TaAl3 in I4/mmm (D022 structure, in uniaxial strain normal to (100), lateral lattice held) was studied in DFT-r2SCAN, where its E_strain at tensile strain ε = 1.2% equals 1.9 meV per atom, its E_strain at tensile strain ε = 3% equals 11.5 meV per atom, its E_strain at tensile strain ε = 6% equals 43.7 meV per atom, its E_strain at tensile strain ε = 9% equals 93.6 meV per atom, its E_strain at tensile strain ε = 12% equals 157.9 meV per atom and its E_strain at tensile strain ε = 15% equals 233.7 meV per atom. Within r²SCAN+rVV10//rev-vdW-DF2, the reaction Co(acac)3* → Co(acac)2* + acac* on Si-terminated CoSi2(111) precovered with 4.0 Si per nm² (1.49 nm² cell, acac: acetylacetonate) (remark: the same calculation in rev-vdW-DF2 missed its lab check on clean surfaces' barriers; DFT didn't follow the whole path; it binds differently on the clean surface; the clean surface's cell may differ in width; the clean surface's value is doubtful) is found to have a ΔE_a,app (covered − clean), with gas-phase reference states of -0.93 eV. Within DFT-r2SCAN, the Sr–Zr complex (Sr_Hf–Zr_Hf) in monoclinic hafnium oxide (charge -2) is found to have a net atomic charge from Bader analysis for one O atom 0.8 Å from the center of the defect of -1.28 e, a Bader charge on a single O atom at 2.5 Å from the defect centre, the lower of 2 distinct values there of -1.36 e, a 2-atom average QTAIM charge for the higher-valued of 2 kinds of O site 2.5 Å from the defect centre of -1.29 e, a net atomic charge from Bader analysis for one Hf atom 2.7 Å from the center of the defect of 2.63 e, a net atomic charge from Bader analysis for one O atom 2.9 Å from the center of the defect of -1.36 e and a net atomic charge from Bader analysis for one O atom 3.0 Å from the center of the defect of -1.30 e. Within r²SCAN-D4/SMD//B3LYP-D4, the aqueous cleavage of the Ga-As bond of Ga(OH)2(H2O)-AsH2 (a cluster model of GaAs) by water (3 further explicit waters, in pure water, hydrolysis) (remark: this method missed its lab check; includes the metal's uptake of water; the metal may hold too few waters) is found to have a Gibbs free energy of the product complex relative to the separated reactants at 25 °C of -1.9 kJ mol⁻¹. An O atom (in CH3O3Zn; bonded to O and Zn; accepting an H bond from O) of the adsorbed product of the step O-ZnMe* + O3 → O-Zn(OOOMe)* (earlier: ZnMe2 binds at O-H and loses Me as CH4) on α-cristobalite SiO2(101) surface with 4.9 single silanol groups per nm² (coverage 0.61 per nm²) was studied in PBEsol ΔSCF on r²SCAN+rVV10 geometries (remark: its lab check passed, but had no case like this; the product may have lower forms; less sure, as electrons probably drifted into a level that the hole pulls down), where its O 1s binding energy (referenced to the vacuum level of the adsorbate-free surface, calibrated to one measured line) equals 538.10 eV and its XPS chemical shift of O 1s from the substrate component equals 0.16 eV. The ligand transfer F* + SnCl4 → Cl* + SnFCl3, which hands Cl to a top Al atom (originally bonded to 3 O and 3 F) on F-terminated α-Al2O3(0001) (15.3 F/nm²) (1.37 nm² cell) was studied in transition-state theory on rev-vdW-DF2//r²SCAN+rVV10 (remark: r2SCAN+rVV10 missed its lab check on barriers; a lower path may exist; a surface atom is also pulled from its site; the products lie above the transition state), where its base-10 logarithm of the forward rate per unoccupied site in s⁻¹, from the gas at 1 Torr, 150 °C equals -24.8, its base-10 logarithm of the forward rate per unoccupied site in s⁻¹, from the gas at 1 Torr, 250 °C equals -19.7, its base-10 logarithm of the forward rate per unoccupied site in s⁻¹, from the gas at 1 Torr, 350 °C equals -16.2, its log10 of the first-order rate constant in s⁻¹ for reaction of the adsorbed reactant at 150 °C equals -16.4, its log10 of the first-order rate constant in s⁻¹ for reaction of the adsorbed reactant at 250 °C equals -10.8 and its log10 of the first-order rate constant in s⁻¹ for reaction of the adsorbed reactant at 350 °C equals -7.0. Within rev-vdW-DF2//r²SCAN+rVV10, GeH4 adsorbed on hydroxylated β-Ga2O3(010), with 5.8 terminal OH and 5.8 bridging OH per nm² (coverage 0.73 per nm², intact) (remark: not checked against measurements) is found to have an E_ads (negative for stable adsorption) of -0.25 eV. BH2OC(CF3)(CHC(CF3)(O)) on the (100) surface of iridium was studied in detailed balance with unit sticking on optB88-vdW//rev-vdW-DF2 (remark: the same calculation in rev-vdW-DF2 missed its lab check on binding energies; a lower, chelated state may have been missed; some starts fell apart, so it may be short-lived), where its common logarithm of the desorption rate coefficient k_des in s⁻¹ at 200 °C equals -0.4, its common logarithm of the desorption rate coefficient k_des in s⁻¹ at 300 °C equals 3.0 and its common logarithm of the desorption rate coefficient k_des in s⁻¹ at 400 °C equals 5.3. Within DFT-r2SCAN, Ca diffusion by exchange with a vacancy in TaN (tantalum nitride) in P-62m (on Ta's site, paired with a vacancy of Ta) is found to have a Bader charge of Ca in the lowest-energy configuration of 1.29 e, a Ca magnetic moment in the lowest-energy configuration of 0 μB, a defect-induced volume change upon relaxation, lowest-energy state of 1.6 Å^3, a minimum Ca-N distance in the ground state of 2.27 angstrom and a minimum Ca-Ta distance in the ground state of 2.90 angstrom. the aqueous conversion of [RuO(C3H2O4)(H2O)3] (octahedral, triplet, ligand bound by 2 carboxyl O) to [Ru(C3H2O4)(OH)2(H2O)2] (octahedral, singlet, ligand bound by 2 carboxyl O) (balanced by liquid water; ligand, in any protonation state: malonate) was studied in LC-ωPBE-D3(BJ)/SMD//B3LYP-D4 with no outer waters (remark: not checked against measurements), where its standard Gibbs energy change (ΔG°, 25 °C) equals 33.9 kJ mol⁻¹. Within rev-vdW-DF2, the reaction MoH2Cp2* → MoH2(Cp)* + (Cp)* on Mo(321) precovered with 1.8 (Cp) per nm² (1.67 nm² cell) (remark: this method missed its lab check on clean surfaces' barriers; the barrier may be far too high, as the path may not begin at the reactant's lowest pose; any barrier to entering the layer is left out) is found to have an E_TS − E(gas-phase reactant) of -2.84 eV. A substrate-free layer, 1.1 nm thick, parallel to the (100) plane of CuAl2 (copper dialuminide) in I4/mcm (11 atomic layers, both faces Al-terminated and cut 1.09 Å above the next Al layer, with 3.5 H atoms/nm² adsorbed in an ordered layer on the top face, 300 K, current along [010]) was studied in DFT-r2SCAN (remark: not checked against measurements; partly reconstructed from the ideal cut), where its width-normalized ballistic conductance equals 9.82 G₀/nm, its conductance per unit cross-section in the ballistic limit equals 0.693 ×10¹⁵ S/m², its ballistic G/A as a fraction of the bulk value equals 0.746, its CRTA conductivity divided by the bulk value at identical τ equals 0.559 and its ballistic conductance ratio G/G_clean (same crystallographic direction) equals 0.844. gaseous PMe2(OiPr) (name: isopropoxydimethylphosphine) was studied in binary-encounter-Bethe (BEB) theory on G0W0 levels//ωB97X-D3(BJ) (remark: this method missed its lab check), where its total electron ionization (EI) cross-section maximum equals 20.7 Å². The Al–Ga complex (Al_Ti–Ga_Ti) in rutile titanium dioxide (charge -1, spin 1/2, about C1 symmetry, nucleus: O with 3 Ti at 1.94 to 1.98 Å, 2.73 Å from the atom with the most spin, mean of 2 alike) was studied in r²SCAN on HSE06 geometries (remark: this charge is never the stable one; in a test radical the isotropic part was over 25% off the all-electron value), where its isotropic ¹⁷O HFCC equals -4.22 MHz and its anisotropic ¹⁷O hyperfine coupling constant b (A∥ = a + 2b) equals -4.59 MHz. The etch reaction AlF3(s) + 2 Htfac(g) → AlF(tfac)2(g) + 2 HF(g) (tfac = trifluoroacetylacetonate) of bulk solid AlF3 in R-3c was studied in RPBE//r²SCAN+rVV10 (remark: only r2SCAN+rVV10 has a lab check's verdict), where its overall energy of reaction per atom etched equals 1.36 eV. Lu(iPr-guan)3 (solid) (molecular crystal, space group P-1, 2 formula units per primitive cell, hypothetical packing copied from the Er analogue) was studied in r²SCAN-D4//rev-vdW-DF2 (remark: the same calculation in rev-vdW-DF2 missed its lab check on differences between like compounds), where its E_sub (no ZPE or thermal corrections) equals 131.5 kJ mol⁻¹, its Δ_subH at 298 K equals 128.0 kJ mol⁻¹ and its D4 dispersion contribution to the static sublimation energy equals 99.4 kJ mol⁻¹. Within DFT-HSE06, the Ga–Hf complex (Ga_Al–Hf_Al) in AlN (aluminum nitride) (in its lowest form at each charge) (remark: not checked against measurements) is found to have a lowest principal value of the elastic dipole tensor for q = +1, E_F = E_VBM (positive = expansive) of 11.5 eV, an intermediate principal double-force moment of the defect (elastic dipole, positive = expansive), charge +1, Fermi level at the top of the valence band of 11.6 eV and a most positive principal value of the elastic dipole tensor for charge state +1, Fermi level pinned at the VBM (positive for an expansive defect) of 15.6 eV. An O atom (bonded to 1 In, 1 Ga and 2 Zn; 3.02 Å from the defect) at an O vacancy holding one H (charge -1; as H on metal; the missing O was bonded to 1 In and 3 Zn; nearest metals Zn at 2.0 Å, Zn at 2.2 Å, In at 2.2 Å, Zn at 2.4 Å and Zn at 3.2 Å) in non-crystalline In–Ga–Zn oxide with [In]:[Ga]:[Zn] = 2:1:3 was studied in DFT-r2SCAN (remark: such values missed their lab check; a learned potential made the glass; it may ionize in a larger cell; metals trap two of the electrons, and in HSE06 such forms are almost never as stable as charge +1; the sign means little, as η is near 1), where its oxygen-17 quadrupolar coupling C_Q equals -1.98 MHz and its EFG tensor asymmetry equals 0.94. Within rev-vdW-DF2, the CH3CH2I* → CH3CHI* + H* step on the (0001) facet of Ru precovered with 0.6 p-cymene per nm² (1.59 nm² cell, cymene: p-cymene) (remark: this method missed its lab check on clean surfaces' barriers; any barrier to entering the layer is left out; only an estimate, as no saddle converged; further bonds break past the saddle; the top lies below the separated reactants or products) is found to have an E_TS − E(gas-phase reactant) of -0.92 eV. a bilayer of SnSSe (Se-Sn-S from the bottom) on ZrS2 sliding from AbC AbC to AbC BcA stacking (sites lettered from the bottom, anions in capitals, strained to a common lattice) was studied in optB86b-vdW (remark: not checked against measurements; sensitive to the choice of valence shells), where its AbC AbC stacking interlayer binding energy equals 21.20 meV/Å², its energy barrier for sliding out of AbC AbC stacking equals 21.74 meV per unit cell, its sliding barrier normalized by interface area, out of AbC AbC stacking equals 1.834 meV/Å², its E_b for sliding from AbC BcA stacking equals 5.05 meV per unit cell and its peak interlayer shear stress (AbC AbC start) equals 354 MPa. a H adatom on Au(111) was studied in r²SCAN+rVV10 (remark: this method missed its lab check on barriers), where its activation energy for adatom hopping along the easiest direction equals 0.041 eV. S diffusion along the coincidence interface of Ir(111) with bcc Ta(110) (matched at 6:5 surface cells, rotated by 19.5°, Ta strained by 0.8% and -1.3%) was studied in DFT-PBEsol (remark: the same calculation in r2SCAN missed its lab check; an idealized interface; metastable, as the host can rebuild around the defect; the defect probably lies lower away from the interface), where its migration energy of the S interstitial or interstitialcy along [-101] equals 0.57 eV and its migration energy of the S interstitial or interstitialcy along [1-21] equals 0.57 eV. Within PBEsol (partly with r²SCAN force constants) + T-matrix and Boltzmann transport, substitutional As on the In site (As_In) in ZnInGaO4 (indium gallium zinc oxide) in R3m (ordered model, charge +2, no free-carrier scattering, 1e20 defects/cm³, 300 K, relaxation-time approximation) (remark: the same calculation in r2SCAN missed its lab check on dopants that give free carriers; the defect's scattering is probably a little low; the real, disordered material conducts heat much less well) is found to have a cutoff phonon mean free path for 50% accumulation of κ_lat of 210 nm. the gas-phase protolysis Ta(OH)Cl4 + H2O → Ta(OH)2Cl3 + HCl was studied in ωB97X-D3(BJ), where its length of the reacting Ta–Cl bond in the first reactant equals 2.28 angstrom, its MBO(Ta–Cl) for the reacting bond in the first reactant equals 1.19, its atomic charge of Ta in the first reactant from Hirshfeld population analysis equals 0.68 e, its second reactant's reacting H–O bond length equals 0.96 angstrom and its Mayer's bond order for the reacting hydrogen-oxygen bond in the second-listed reactant equals 1.00. an intact Al–O bond close to the Al2O3/Ge(001) interface (0.9 Å into the amorphous Al2O3 from interface 1, the upper (001) face of Ge against Al2O3, total charge 0, reaction: Al-O + HF → Al-F + H-O) was studied in r²SCAN + transition-state theory with a kT/h prefactor (remark: one path at one site in one model; a route with other bond changes is lower; not checked against measurements), where its decadic logarithm of the forward rate constant in 1/s, corrected for zero-point energy, at 125 °C equals 1.1 and its decadic logarithm of the forward rate constant in 1/s, corrected for zero-point energy, at 400 °C equals 6.2. Within harmonic transition-state theory on optB88-vdW//rev-vdW-DF2, the SiICH3* → SiCH3* + I* elementary reaction on Si-terminated ZrSi2 ((021) facet, axes c < a < b) (remark: the same calculation in rev-vdW-DF2 missed its lab check on barriers) is found to have a log10 of the rate constant of the forward reaction in s⁻¹ at 200 °C of 11.2, a log10 of the rate constant of the forward reaction in s⁻¹ at 300 °C of 11.5, a log10 of the rate constant of the forward reaction in s⁻¹ at 400 °C of 11.6 and a lg(k_rev/s⁻¹) at 300 °C, site-normalised, unit coverages of 4.0. Within LAK on r²SCAN geometries, a Ga atom (bonded to 4 O; to 5 O without the defect; 3.99 Å from the defect) at an O vacancy (charge +2; the missing O was bonded to 2 Ga and 1 Zn; nearest metals Ga at 1.6 Å, Ga at 2.4 Å, Zn at 2.8 Å, Ga at 3.4 Å and Ga at 3.6 Å) in amorphous Ga-Zn oxide (Ga:Zn = 5:1) (remark: such values missed their lab check; a learned potential made the glass) is found to have a ⁷¹Ga NMR quadrupolar coupling parameter C_Q of 32.0 MHz. A Ga atom (bonded to 3 N at 2.00 to 2.01 Å; 0.0 Å from the defect's centre; 0.7 Å into the GaN from the interface) at a Ga dangling bond (backed by three N) (charge 0; spin moment 1 μB; 0.7 Å into the GaN from the interface) in a stack of SiO2 on (1-100)-oriented GaN was studied in HSE06 ΔSCF (remark: atoms' shifts narrowly missed their lab check; one small model of the interface; the mean of any spin-split line), where its ΔBE(Ga 2p) vs. the interior average of defect-free GaN equals -0.20 eV. Within r²SCAN with half a core hole, an O atom (neighbours Ga at 1.91 Å (which has 5 O), Zn at 1.97 Å (4 O), Zn at 2.01 Å (5 O), Zn at 2.06 Å (4 O)) in non-crystalline In–Ga–Zn oxide with [In]:[Ga]:[Zn] = 2:1:2 (defect-free, quenched sample 5, 1 eV broadening, energy scale calibrated to ZnO's measured peak) (remark: not checked against measurements; a learned potential made the glass) is found to have a maximum cross-section σ_max of the 1st of 3 O K-edge absorption peaks of 1.10 Mb, a cross section at the 2nd of 3 maxima in the O K-edge NEXAFS of 0.88 Mb and a σ_peak (O K-edge XAS, peak 3 of 3) of 0.65 Mb. Within RPBE//rev-vdW-DF2, atomic I adsorbed on Co/Si-terminated CoSi(100) precovered with 3.4 CH2CHCH2 per nm² (1.17 nm² cell) (remark: the same calculation in rev-vdW-DF2 missed its lab check on clean surfaces) is found to have an adsorption energy (negative values indicate binding) of -1.84 eV and a weakening of adsorption relative to the clean surface (positive if weaker) of 0.35 eV. Br-substituted β-Si3N4(10-10) (0.8 N nm⁻² removed from the bare surface, 3 Br added per N removed) (1.32 nm² cell) was studied in r²SCAN+rVV10 (remark: a rebuilt layer, which a real surface needn't reach), where its mean Bader charge per added bromine atom bonded to 1 Si equals -0.72 e and its average Br–Si distance for added Br with 1 bonded Si neighbours equals 2.203 angstrom. Within RPBE//rev-vdW-DF2, CCHCHCHCHC adsorbed on the (131) surface of C54-phase TiSi2 with mixed Si/Ti termination (lattice parameters a < b < c) (remark: the same calculation in rev-vdW-DF2 missed its lab check) is found to have an E_form using CH4 gas and H2 gas as references of 8.35 eV.